Calculated properties

[PBEsol+DMFT] InCo2Zn in P4/mmm, tetragonal: largest long-lived d-shell local moment in the paramagnetic state = 0.282 Bohr magnetons, largest instantaneous d-shell magnetic moment = 1.385 Bohr magnetons, QP mass enhancement = 1.708
[PBEsol+DMFT] ordered Hf0.75Ti0.25C in Cmmm, orthorhombic: largest long-lived d-shell local moment in the paramagnetic state = 0.000 Bohr magnetons, largest instantaneous d-shell magnetic moment = 1.469 Bohr magnetons, QP mass enhancement = 1.013
[PBEsol+DMFT] TiHfCSb in P-6m2, hexagonal: largest long-lived d-shell local moment in the paramagnetic state = 0.094 Bohr magnetons, largest instantaneous d-shell magnetic moment = 1.580 Bohr magnetons, QP mass enhancement = 1.075
[PBEsol+DMFT] ilmenite NiTiO3 in R-3, +4.5% uniaxial strain along [1-100], other dimensions held (remark: not the ground state): largest long-lived d-shell local moment in the paramagnetic state = 1.872 Bohr magnetons, largest instantaneous d-shell magnetic moment = 1.910 Bohr magnetons
[PBEsol+DMFT] WRuO5 in Amm2, orthorhombic: largest long-lived d-shell local moment in the paramagnetic state = 0.191 Bohr magnetons, largest instantaneous d-shell magnetic moment = 1.544 Bohr magnetons, QP mass enhancement = 1.193
[PBEsol+DMFT] Ni4PtMn in Cmmm, orthorhombic, -0.75% [100] uniaxial strain: largest long-lived d-shell local moment in the paramagnetic state = 3.684 Bohr magnetons, largest instantaneous d-shell magnetic moment = 3.825 Bohr magnetons
[PBEsol+DMFT] MoZrS4 in Pm, monoclinic, (001)-plane biaxial strain: -1.5%: largest long-lived d-shell local moment in the paramagnetic state = 0.278 Bohr magnetons, largest instantaneous d-shell magnetic moment = 1.763 Bohr magnetons, QP mass enhancement = 1.128
[PBEsol+DMFT] rock salt TiN: largest long-lived d-shell local moment in the paramagnetic state = 0.064 Bohr magnetons, largest instantaneous d-shell magnetic moment = 1.426 Bohr magnetons, QP mass enhancement = 1.184
[PBEsol+DMFT] Ru7Pd in Im-3m, on the lattice of Fe7Pd: largest long-lived d-shell local moment in the paramagnetic state = 0.385 Bohr magnetons, largest instantaneous d-shell magnetic moment = 1.603 Bohr magnetons, QP mass enhancement = 1.379
[PBEsol+DMFT] Ni5Co2Fe in P2/m, monoclinic: largest long-lived d-shell local moment in the paramagnetic state = 2.367 Bohr magnetons, largest instantaneous d-shell magnetic moment = 2.667 Bohr magnetons
[PBEsol+DMFT] Nb2C in P-3m1, trigonal: largest long-lived d-shell local moment in the paramagnetic state = 0.076 Bohr magnetons, largest instantaneous d-shell magnetic moment = 1.683 Bohr magnetons, QP mass enhancement = 1.077
[PBEsol+DMFT] RuLa2Se in P4/mmm, tetragonal: largest long-lived d-shell local moment in the paramagnetic state = 0.227 Bohr magnetons, largest instantaneous d-shell magnetic moment = 1.518 Bohr magnetons, QP mass enhancement = 1.272
[PBEsol+DMFT] SnCo2Y in Fm-3m, cubic: largest long-lived d-shell local moment in the paramagnetic state = 0.620 Bohr magnetons, largest instantaneous d-shell magnetic moment = 1.492 Bohr magnetons, QP mass enhancement = 2.467
[PBEsol+DMFT] PdPt2Fe in P4/mmm, tetragonal (remark: not the ground state): largest long-lived d-shell local moment in the paramagnetic state = 2.700 Bohr magnetons, largest instantaneous d-shell magnetic moment = 2.900 Bohr magnetons
[PBEsol+DMFT] VZrTi2Ge2 in P-4m2, tetragonal, (001)-plane biaxial strain: -0.5%: largest long-lived d-shell local moment in the paramagnetic state = 0.475 Bohr magnetons, largest instantaneous d-shell magnetic moment = 1.956 Bohr magnetons, QP mass enhancement = 1.296
[PBEsol+DMFT] Al2AgCuCo4 in Cmmm, orthorhombic, (001)-plane biaxial strain: +4.5%: largest long-lived d-shell local moment in the paramagnetic state = 1.078 Bohr magnetons, largest instantaneous d-shell magnetic moment = 1.645 Bohr magnetons, QP mass enhancement = 3.634